Simulation summary

Y2MgCu2 in P4/mbm (r2SCAN structure) was studied in r2SCAN + Boltzmann transport with a constant mean free path (remark: not checked against measurements), where its transverse orbital magnetoresistance Δρ/ρ at Bλ = 100 T nm (averaged over three axes) equals 2.5 %, its transverse orbital magnetoresistance Δρ/ρ at Bλ = 1000 T nm (averaged over three axes) equals 45 %, its orbital magnetoresistance with field parallel to current (average of three axes, B times mean free path = 100 T nm) equals 1.2 % and its orbital magnetoresistance with field parallel to current (average of three axes, B times mean free path = 1000 T nm) equals 16 %.

a regular C-C bond with added 2 H near the interface of SiO2 on the polar faces of 4H-SiC (model 4) (1.1 Å into the 4H-SiC from interface 1, the Si face, (0001), of 4H-SiC against SiO2) was studied in r2SCAN (remark: one site in one model; a metastable level in HSE06; the defect moves or rebonds away from this site; the same calculation in HSE06 missed its lab check), where its +2/+1 CTL referenced to the 4H-SiC VBM equals 0.58 eV.